First-principles data

YAl₂GaN₄ [No. 65], +3% biaxial strain in the (010) plane
functional: PBE
strain energy Es: 11.11 meV per atom
mean in-plane stress (negative in compression): 5.373 GPa

CoCuInSb [No. 31], -1.2% biaxial strain in the (001) plane
functional: PBE
distance from Sb to its farthest first-shell neighbor: 2.722 Å
out-of-plane strain ε⊥ for the (001) orientation: 1.130 %

TlTaO₄ [No. 36]
functional: PBE
unit-cell edge length a: 3.754 Å
lattice parameter b: 16.41 Å
unit-cell edge length c: 5.575 Å
mass density: 8.690 g/cc
avg. NN distance rNN: 2.043 Å
shortest Tl–neighbor distance in the first coordination shell: 2.287 Å

ordered Si₀.₅Ge₀.₅C₇ [No. 44], +1.5% biaxial strain in the (100) plane
functional: PBE
mean in-plane stress (negative in compression): 11.45 GPa

W₂Mo₂Se₇Te [No. 156]
functional: GFN1-xTB (tight binding)
bulk modulus K: 54 GPa

HgGaTe₂ [No. 166]
functional: PET-OMat-S (machine-learned potential)
remark: without LO-TO splitting
ω_max(Γ): 130 1/cm

Li₂GaAlO₄ [No. 7], +1% biaxial strain in the (001) plane
functional: PBEsol
V/N: 10.6 Å^3/atom

GeSi4C5 [I-4], -1% uniaxial strain along [110]
functional: PBE
harmonic average of the effective mass of holes over crystal directions: 0.495 m₀